First-principles data

Compound, Space group, Case, Functional, Remark, γ_surf [J m-2]
Pb3Sn2Se4Te, R3m, "(11-20) slab, 4.3 Å slab", PET-MAD-S 1.6 (machine-learned potential), -, 0.19
tantalum rhodium silicide (TaRhSi), Pnma, "(001) slab, 10.9 Å slab", PET-OMat-S (machine-learned potential), -, 2.65
pyrite-type palladium diselenide, -, "(010) slab, 15.0 Å slab", HSE06 hybrid DFT, doubtful: it includes the strain energy of another functional's geometry, -0.03
YNi4GaAl2, R-3m, "(11-20) surface, 4.0 Å film", r2SCAN meta-GGA, -, 1.72
AgCu2Al2 intermetallic, P4/mbm, "(100) slab, 10.7 Å slab", EAM (force field), -, 1.21
iron cobalt germanide (FeCo3Ge), Cmcm, "(110) slab, 7.6 Å slab", DFT-LDA, doubtful: it includes the strain energy of another functional's geometry, 2.71
MgNb2Ir2 intermetallic, P4/mbm, "(100) slab, 3.8 Å slab", r2SCAN meta-GGA, -, 2.39
ZrCuGa, P-6m2, "(11-20) surface, 6.2 Å film", DFT (PBEsol), -, 2.01
Ti2NbIn intermetallic, Cmcm, "(001) slab, 4.7 Å slab", r2SCAN+SOC, doubtful: it includes the strain energy of another functional's geometry, 1.75
CaZn4Al2 intermetallic, I4/mmm, "(101) slab, 8.2 Å slab", DFT (PBEsol), -, 0.94
Hf2ZrTiN4, R-3m, "(11-20) surface, 6.3 Å film", r2SCAN meta-GGA, -, 2.90
Ba2TaO4, I4/mmm, "(001) surface, 19.9 Å film", SevenNet-0 (machine-learned potential), -, 0.11
TiAl8 intermetallic, I4/mmm, "(001) slab, 7.8 Å slab", EAM (force field), -, 0.77
RbCdGeAs2, P-1, "(010) slab, 15.6 Å slab", HSE06 hybrid DFT, -, 0.25
barium iron phosphide (BaFeP), P4/nmm, "(101) slab, 10.6 Å slab", BEEF-vdW, doubtful: it includes the strain energy of another functional's geometry, 0.89
cobalt diselenide (CoSe2), Fd-3m, "(001) slab, 9.6 Å slab", DFT (PBEsol), -, 0.50
indium bismuthide (InBi), Pmmn, "(010) slab, 11.3 Å slab", HSE06 hybrid DFT, doubtful: it includes the strain energy of another functional's geometry, 0.35
WCo2Al, P4/mmm, "(110) surface, 7.6 Å film", SOGGA, doubtful: it includes the strain energy of another functional's geometry, 3.23
ScPbIO6, P312, "(11-20) surface, 10.7 Å film", DFT-LDA, doubtful: it includes the strain energy of another functional's geometry, 1.18
Bi3Se3O, P63/m, "(0001) slab, 12.1 Å slab", r2SCAN meta-GGA, -, 0.20
LuCuIn intermetallic, P-62m, "(10-10) slab, 18.9 Å slab", DFT (PBEsol), -, 1.58
V4W3Cr, P4/mmm, "(110) surface, 4.3 Å film", r2SCAN+rVV10, -, 3.46
Ni5Al intermetallic, P-62m, "(10-10) slab, 7.4 Å slab", MACE-MPA-0 (machine-learned potential), -, 2.88
ordered K0.5Li0.5CuBr2, I222, "(001) slab, 8.3 Å slab", DFT (PBEsol), -, 0.09
SrRuIrSi2, I-4m2, "(100) surface, 12.5 Å film", r2SCAN+SOC, -, 1.87
Co5Pd3 intermetallic, P3m1, "(11-20) slab, 5.2 Å slab", DFT (PBEsol), -, 2.25
tantalum niobium carbide (Ta4Nb2C5), C2/m, "(110) slab, 13.5 Å slab", HSE06 hybrid DFT, doubtful: it includes the strain energy of another functional's geometry, 3.06
GaAlBAs3, Cm, "(010) slab, 5.6 Å slab", HSE06 hybrid DFT, -, 0.81
Hf4RhCu, P4/mmm, "(101) surface, 12.2 Å film", DFT (PBEsol), -, 2.33
scandium indium nitride (Sc2InN3), Cmcm, "(001) slab, 4.5 Å slab", r2SCAN meta-GGA, -, 1.14
Rh2Au3Zn4, P-3m1, "(10-10) surface, 3.7 Å film", r2SCAN+D3(BJ)+SOC, doubtful: it includes the strain energy of another functional's geometry, 1.79
NiCu, R-3m, "(10-11) surface, 8.5 Å film", HSE06 hybrid DFT, doubtful: it includes the strain energy of another functional's geometry, 1.28